With r2SCAN+rVV10, we obtain for C2H7O8PSr (P21/c) a mean electron mass of 8.80 electron masses.

Calculations on CaIn2ZrO6 (R3) with r²SCAN yield a hole mass (in the ab plane) of 5.8 m_e and a hole mass (along c) of 5.8 m_e.

With r2SCAN+U+rVV10, we obtain for CrI2·2H2O (C2/m) a hole mass (at 2° from c) of 0.49 m_e, a hole mass (at 2° from the normal to the bc plane) of 5.6 m_e and a hole mass (along b) of 20 m_e.

With r²SCAN, we obtain for Ca5AuIn4 (P4/mmm) a states at the Fermi level of 0.46 per eV per atom.

Calculations on Au2Al2Sn (I4/mmm) with r²SCAN yield a mean Bader basin volume (Au) of 29.6 Å³, a mean Bader basin volume (Al) of 7.4 Å³ and a mean Bader basin volume (Sn) of 23.3 Å³.

With r²SCAN, we obtain for Nb14FeIr (P4/mmm) a net moment of 0.05 μB per atom.

With r²SCAN, we obtain for YbMnGe (Pnma) a resistivity times mean free path along worst axis of 89.1 ×10⁻¹⁶ Ω m².

Calculations on Ca7In3N2 (Cmmm) with r²SCAN yield an energy of formation of -0.79 eV per atom.

With r²SCAN, we obtain for Sc2RhAs2 (P63/mmc) an electrons per atom (filled shells, As 4p) of 3.9 and a band centre from the Fermi level (filled shells, As 4p) of -3.67 eV.

Calculations on ordered MgSn0.5Ge0.5N2 (Pmn21) with r²SCAN yield an electrons per atom (filled shells, Sn 5s) of 1.0, a band centre from the valence band top (filled shells, Sn 5s) of -7.98 eV, an electrons per atom (filled shells, Sn 5p) of 1.2, a band centre from the valence band top (filled shells, Sn 5p) of -3.20 eV, an electrons per atom (filled shells, Ge 4s) of 1.0 and a band centre from the valence band top (filled shells, Ge 4s) of -10.14 eV.

Calculations on CaSnS2 (P21/m) with r2SCAN+rVV10 yield an electron mass (at 4° from c) of 0.66 m_e and an electron mass (across that direction) of 0.17 m_e.

Calculations on MnSn4 (I4/mmm) with r²SCAN yield a log moment slope with log volume of 0.69 and a hydrostatic bulk modulus of 51.7 GPa.